Computed values

With HSE06 + one-dimensional multiphonon theory, we obtain for Sb on Hf's site in HfZrO4 (Pc) (net spin 1 μB at charge -4 and 0 μB at charge -5) (remark: one charge is never the lowest (negative U); the same atoms are lower as another defect; an unsure charge correction; the repulsion is overstated; such values missed their lab check badly, and real capture can be far faster) a direct multiphonon capture cross-section at 300 K (electron capture at charge -4) of 3e-21 cm², a direct multiphonon capture cross-section at 150 K (electron capture at charge -4) of 3.4e-23 cm², a direct multiphonon capture cross-section at 450 K (electron capture at charge -4) of 2.5e-20 cm², a direct multiphonon capture coefficient at 300 K (electron capture at charge -4) of 2.6e-14 cm³/s and an activation energy of the capture cross-section near 300 K (electron capture at charge -4) of 0.15 eV.
Calculations on a La_{Ca}-H_{i} pair in fluorite calcium fluoride (most stable geometry for each charge state) with DD-r²SCAN (remark: not checked against measurements) yield a lowest principal value of the elastic dipole (positive if it expands the crystal) (charge 0) of 6.6 eV, a middle principal value of the elastic dipole (positive if it expands the crystal) (charge 0) of 8.4 eV and a highest principal value of the elastic dipole (positive if it expands the crystal) (charge 0) of 8.4 eV.
With r²SCAN with HSE06 band edges, we obtain for Cu_{i} in InAl3P4 (P-43m, #215) (alloy with ordered site occupancies) (remark: a lower state may be missing) a highest stable charge of 1 e and a lowest stable charge of 0.00 e.
With r2SCAN, we obtain for a germanium dangling bond with two Si back-bonds and one Ge back-bond near the SiO2/Si0.5Ge0.5(001) interface, Si0.5Ge0.5 relaxed (0.5 Å into the Si0.5Ge0.5 from interface 2, total charge +1, reaction: Ge-H → bare Ge + H in a nearby bond) (remark: one path at one site in one model; the products have a lower arrangement; the same calculation in HSE06 missed its lab check) an energy of the final state relative to the neutral passivated site alone and a hole at the valence edge of Si0.5Ge0.5 of 2.06 eV.
With r2SCAN, we obtain for In-site Cu with added H close to the a-HfO2/a-In2O3 interface (3.2 Å from interface 1 on the amorphous In2O3 side) (remark: one site in one model; includes a wider rearrangement of the stack; its depth differs with its charge; not checked against measurements) a binding energy (positive if bound) relative to a free H atom (charge +3 before and after) of 5.34 eV, a binding energy (positive if bound) relative to a free H atom (charge +2 before and after) of 3.75 eV, a binding energy (positive if bound) relative to a free H atom (charge +1 before and after) of 5.21 eV, a binding energy (positive if bound) relative to a free H atom (charge 0 before and after) of 4.12 eV, a binding energy (positive if bound) relative to a free H atom (Fermi level at mid-gap of amorphous In2O3) of 4.53 eV and a binding energy (positive if bound) relative to a free H atom (Fermi level at the CBM of amorphous In2O3) of 4.12 eV.
With r2SCAN, we obtain for the (10-10) surface of BN (P63mc) (wurtzite structure, 19.8 Å slab, relaxed in the 1×1 cell, cut between atomic planes 1.47 Å apart, with B and N outermost on both sides, for the outermost N atom) an outward displacement from the bulk site of -0.05 Å, a lateral displacement from the bulk site of 0.08 Å, a Bader charge of -2.22 e and a shortest N-B distance of 1.387 Å.
Calculations on gaseous TiMeF (name: fluoro(methyl)titanium) with binary-encounter-Bethe (BEB) theory on G0W0 levels//ωB97X-D3(BJ) (remark: not checked against measurements) yield an electron-impact ionization rate coefficient (Maxwellian electrons, kT = 2 eV) of 4.7e-16 m³/s, an electron-impact ionization rate coefficient (Maxwellian electrons, kT = 3 eV) of 2.8e-15 m³/s, an electron-impact ionization rate coefficient (Maxwellian electrons, kT = 5 eV) of 1.5e-14 m³/s and an electron-impact ionization rate coefficient (Maxwellian electrons, kT = 10 eV) of 6.7e-14 m³/s.
Calculations on a Sn_{Si}-Cu_{i} pair in diamond cubic silicon (spin-polarized, total moment 0 μB at charge state +1 and 1 μB at charge state 0) with HISS (remark: depends on the cell's size) yield a mass-weighted displacement ΔQ between the charge states (+1/0) of 0.25 amu^½ Å and a largest displacement of an atom between the charge states (+1/0) of 0.01 Å.